DFT results

| Compound | Method | Remark | O adsorbate energy [eV] |
|---|---|---|---|
| copper (111) held at 250 °C under a pressure of 100 Pa | VASP (RPBE) | counted from water less hydrogen | 1.02 |
| osmium (0001) held at 250 °C under a pressure of 100 Pa | VASP (RPBE) | counted from water less hydrogen | 0.07 |
| Pt/Ir(111) at 170 °C and 10000 Pa | VASP (RPBE) | counted from water less hydrogen | 1.87 |
| Os(0001)-supported Os3Ag at 400 °C under a pressure of 100 Pa | VASP (RPBE) | counted from water less hydrogen | -0.40 |
| Os/Ru(0001) at 85 °C and 100 Pa | Our DFT code (PBE) | counted from water less hydrogen | -0.12 |
| silver (111) held at 150 °C under a pressure of 100 Pa | Our DFT code (PBE) | counted from water less hydrogen | 2.21 |
| rhodium (111) held at 85 °C under a pressure of 100 Pa | RPBE | counted from water less hydrogen | 0.67 |
| Pt/Ru(0001), 250 °C, 10000 Pa | VASP (RPBE) | counted from water less hydrogen | 1.92 |
| Pt(111) with a lattice strain of +2% (400 °C, 100 Pa) | Our DFT code (PBE) | counted from water less hydrogen | 1.04 |
| Rh3Pt/Ru(0001) (ε = −2%, T = 320 °C, p = 10000 Pa) | VASP (RPBE) | counted from water less hydrogen | 0.97 |
| Pt/Rh(111) at 160 °C and 100 Pa | RPBE | counted from water less hydrogen | 2.01 |
| Pt(111)-supported Pt3Au at 400 °C under a pressure of 100 Pa | RPBE | counted from water less hydrogen | 1.47 |
| Pt/Os(0001) (ε = −2%, T = 250 °C, p = 10000 Pa) | RPBE | counted from water less hydrogen | 2.27 |
| Ir3Au/Ru(0001) at −1% strain, 100 °C, 10000 Pa | VASP (RPBE) | counted from water less hydrogen | 1.05 |
| Rh/Ru(0001) at 160 °C and 10000 Pa | Our DFT code (PBE) | counted from water less hydrogen | 0.69 |
| Pt3Rh/Ir(111), 250 °C, 10000 Pa | Our DFT code (PBE) | counted from water less hydrogen | 1.45 |
| Os(0001)-supported Ru3Pt at 50 °C under a pressure of 1000 Pa | VASP (RPBE) | counted from water less hydrogen | 0.01 |
| Ag(111)-supported Au3In at 250 °C under a pressure of 1 Pa | RPBE | counted from water less hydrogen | 2.00 |
| Os(0001)-supported Os3Pd at 350 °C under a pressure of 100 Pa | RPBE | counted from water less hydrogen | -0.40 |
| Rh3Au/Os(0001) (ε = −2%, T = 110 °C, p = 10000 Pa) | Our DFT code (PBE) | counted from water less hydrogen | 0.74 |
| Cu3Pt/Cu(111) (ε = +2%, T = 400 °C, p = 100 Pa) | VASP (RPBE) | counted from water less hydrogen | 1.45 |